Q: What does DFT-HSE06 give for a slab model of the (101̄1) surface of AlP₃ (~10 Å thick)?
A: The theoretical band gap is 1.18 eV.

Task: estimate the DFT-PBEsol result for a neutral Al vacancy (site 5 of 6) in Al6BP7 in R3m (56-atom cell) (remark: doubtful).
Answer: net spin moment of the cell 1.087 μB